SevenNet-l3i5 (machine-learned potential) run on Sn₃HfGe₂Si₂O₁₆ (C2) finished: aggregate shear-wave velocity V_S = 2.709 km s⁻¹, Debye temperature from elastic wave velocities = 416.8 K